{"formula": "V4Zn5", "sg": "I4/mmm", "case": "(100) surface", "xc": "r²SCAN", "E_vac − EF [eV]": 3.59}